Calculated properties

amorphous In-Ga oxide (In:Ga = 2:1), O atom (bonded to 3 In and 1 Ga; 3.06 Å from the defect) at interstitial H (charge +1; as a hydroxyl; nearest metals Ga at 2.4 Å, In at 2.6 Å, Ga at 2.9 Å, In at 2.9 Å and In at 3.1 Å) | HSE06 on r2SCAN geometries (remark: such values missed their lab check; a learned potential made the glass) | ¹⁷O QCC (C_Q): 3.24 MHz
amorphous InGaZnO_x (In/Ga/Zn molar ratio 3/2/1), O atom (bonded to 3 In and 1 Zn; 3.31 Å from the defect) at interstitial H (charge -1; as H on metal; nearest metals In at 1.9 Å, In at 2.2 Å, In at 2.7 Å, In at 2.8 Å and Ga at 2.9 Å) | LAK on r2SCAN geometries (remark: such values missed their lab check; a learned potential made the glass; usually not the lowest form at this charge) | ¹⁷O QCC (C_Q): -1.82 MHz
amorphous indium-zinc oxide (1:5 In:Zn), O atom (bonded to 4 Zn at 1.93 to 2.04 Å), no defects, quench #3 | HSE06 on r2SCAN geometries (remark: such values missed their lab check; a learned potential made the glass) | ¹⁷O QCC (C_Q): 1.79 MHz
amorphous InGaZnO_x (In/Ga/Zn molar ratio 2/3/1), O atom (bonded to 3 In at 2.05 to 2.13 Å), no defects, quench #5 | HSE06 on r2SCAN geometries (remark: such values missed their lab check; a learned potential made the glass) | ¹⁷O QCC (C_Q): 5.46 MHz
amorphous InGaZnO_x (In/Ga/Zn molar ratio 1/1/4), O atom (bonded to 1 In and 3 Zn; to 2 In and 2 Zn without the defect; 3.55 Å from the defect) at interstitial H (charge -1; as a hydroxyl; nearest metals Ga at 2.4 Å, Ga at 2.6 Å, Ga at 2.6 Å, Zn at 2.7 Å and Zn at 2.8 Å) | r2SCAN (remark: such values missed their lab check; a learned potential made the glass; it may ionize in a larger cell; metals trap two of the electrons, and in HSE06 such forms are almost never as stable as charge +1; includes a lasting rearrangement of the glass) | ¹⁷O QCC (C_Q): -2.25 MHz | EFG asymmetry parameter η: 0.65
amorphous InGaZnO_x (In/Ga/Zn molar ratio 1/2/1), O atom (bonded to 2 In and 1 Ga at 1.90 to 2.17 Å), no defects, quench #7 | r2SCAN (remark: such values missed their lab check; a learned potential made the glass) | ¹⁷O QCC (C_Q): 4.98 MHz | EFG asymmetry parameter η: 0.47
amorphous In-Ga oxide (In:Ga = 3:1), O atom (bonded to 3 In; to 4 In without the defect; 2.73 Å from the defect) at an O vacancy holding one H (charge -1; as H on metal; the missing O was bonded to 4 In; nearest metals In at 1.7 Å, In at 2.3 Å, In at 2.4 Å, In at 2.7 Å and In at 3.2 Å) | r2SCAN (remark: such values missed their lab check; a learned potential made the glass; it may ionize in a larger cell; metals trap two of the electrons, and in HSE06 such forms are almost never as stable as charge +1; the sign means little, as η is near 1) | ¹⁷O QCC (C_Q): -2.95 MHz | EFG asymmetry parameter η: 0.95
amorphous indium-gallium oxide (1:2 In:Ga), O atom (bonded to 3 Ga; to 1 In and 3 Ga without the defect; 2.59 Å from the defect) at an O vacancy holding one H (charge -1; as H on metal; the missing O was bonded to 2 In and 1 Ga; nearest metals In at 1.6 Å, Ga at 1.8 Å, In at 2.5 Å, Ga at 3.1 Å and Ga at 3.3 Å) | HSE06 on r2SCAN geometries (remark: such values missed their lab check; a learned potential made the glass; metals trap two of the electrons, and in HSE06 such forms are almost never as stable as charge +1) | ¹⁷O QCC (C_Q): 3.94 MHz